Computed values

Q: What does transition-state theory on r2SCAN+rVV10 give for the reaction C6H9* + H2O → BuCCH + OH* at a full inhibitor layer of 1-hexyne (bound by BuCCH → C6H9* + ½ H2; 5.4 per nm²) on bare W(110) surface (surface cell area 1.48 nm², p = 10 Pa) (remark: this method missed its lab check on layers' densities and losses; the loss may only thin the layer; with estimated vibrations)?
A: The common logarithm of the net per-site reaction rate in s⁻¹ at 150 °C, competition from other reactions ignored is -32.1, the common logarithm of the net per-site reaction rate in s⁻¹ at 250 °C, competition from other reactions ignored is -22.0, the common logarithm of the net per-site reaction rate in s⁻¹ at 350 °C, competition from other reactions ignored is -15.9 and the common logarithm of the net per-site reaction rate in s⁻¹ at 450 °C, competition from other reactions ignored is -12.5.

Task: estimate the transition-state theory on rev-vdW-DF2//r2SCAN+rVV10 result for the reaction Ru(tmm)(CO)3 → Ru(tmm)(CO)2* + CO* (Ru(tmm)(CO)3 = tricarbonyl(trimethylenemethane)ruthenium) at a full inhibitor layer of (3-aminopropyl)triethoxysilane (bound by APTES → SiC9H22NO3* + ½ H2; 1.3 per nm²), less one molecule per cell, on bare Ru(0001) surface (surface cell area 1.57 nm², p = 10 Pa) (remark: not checked against measurements; from a constrained structure, not a true saddle; with estimated vibrations).
Answer: common logarithm of the net per-site reaction rate in s⁻¹ at 150 °C, competition from other reactions ignored 4.2, common logarithm of the net per-site reaction rate in s⁻¹ at 250 °C, competition from other reactions ignored 4.2 and common logarithm of the net per-site reaction rate in s⁻¹ at 350 °C, competition from other reactions ignored 4.1

Q: What does transition-state theory on r2SCAN+rVV10 give for the reaction AlH3(NMe3) → AlH3* + NMe3* (AlH3(NMe3) = trihydrido(trimethylamine)aluminium) on bare (100) face of TiN (surface cell area 1.16 nm², p = 10 Pa) (remark: this method missed its lab check on sticking probabilities; a lower path may exist; its electronic state is in doubt; the product can fall back, so it assumes a further step that takes 1 s; the saddle may be that of another motion)?
A: The common logarithm of the net per-site reaction rate in s⁻¹ at 150 °C, competition from other reactions ignored is 2.8, the common logarithm of the net per-site reaction rate in s⁻¹ at 250 °C, competition from other reactions ignored is 2.2, the common logarithm of the net per-site reaction rate in s⁻¹ at 350 °C, competition from other reactions ignored is 1.7 and the common logarithm of the net per-site reaction rate in s⁻¹ at 450 °C, competition from other reactions ignored is 1.3.

Q: What does transition-state theory on HSE06-D3(BJ)//r2SCAN+rVV10 give for the reaction [C4H10O3Si]H* + HfCl4 → [C4H10O3Si]HfCl3* + HCl at a full inhibitor layer of butyltrihydroxysilane (bound by Si(nBu)(OH)3 + OH* → SiC4H11O3* + H2O; 4.2 per nm²), less one molecule per cell, on a-HfO₂ with an OH site density of 6.7 sites/nm² (surface cell area 1.19 nm², p = 10 Pa) (remark: not checked against measurements; an unconfirmed saddle; one patch of a glass that a learned potential made; the reference layer relaxed to a lower form; with estimated vibrations)?
A: The common logarithm of the net per-site reaction rate in s⁻¹ at 150 °C, competition from other reactions ignored is -2.6, the common logarithm of the net per-site reaction rate in s⁻¹ at 250 °C, competition from other reactions ignored is 0.4 and the common logarithm of the net per-site reaction rate in s⁻¹ at 350 °C, competition from other reactions ignored is 2.3.